When Tl3MnCl6 (P-1) is calculated with HSE06, the sizes of the largest moments within atomic spheres (Mn) is 4.40 μB.

When Pt2B (P63/mmc) is calculated with r2SCAN, the mean Bader charge (Pt) is -0.26 e and the mean Bader charge (B) is 0.52 e.

When RbB3O5 (P212121) is calculated with r2SCAN shifted to the HSE06 gap, the refractive index at 589 nm (along a) is 1.54, the refractive index at 589 nm (along b) is 1.58 and the refractive index at 589 nm (along c) is 1.54.

We ran r2SCAN+rVV10 shifted to the HSE06 gap on Cs2Hg3Se4 (Ibam) and found that its refractive index at long wavelengths is 2.43, its electronic permittivity is 5.91, its refractive index at 589 nm is 2.66, its birefringence at long wavelengths is 0.139, its birefringence at 589 nm is 0.126 and its onset of direct absorption at 1 per μm is 2.44 eV.

When Cs2SnS4 (C2/m) is calculated with r2SCAN+rVV10 shifted to the HSE06 gap, the refractive index at 589 nm (along b) is 2.01, the refractive index at 589 nm (at 22° from c) is 2.08 and the refractive index at 589 nm (at 11° from a) is 2.25.

When CuMg2IrO6 (P21/c) is calculated with r2SCAN+U, the net magnetic moment is 0.00 μB/atom.

When LaNiGa11 (C2/m) is calculated with r2SCAN, the mean Bader basin volume (La) is 23.4 Å³, the mean Bader basin volume (Ni) is 13.9 Å³ and the mean Bader basin volume (Ga) is 17.7 Å³.

We ran r2SCAN on Hf4InC2Bi (P-6m2) and found that its field gradient Vzz (In) is -28.5 ×10²¹ V/m², its field gradient's asymmetry (In) is 0.00, its quadrupole coupling size (In) is 531 MHz, its highest NQR line (In) is 88.5 MHz, its field gradient Vzz (C) is 0.14 ×10²¹ V/m² and its field gradient's asymmetry (C) is 0.00.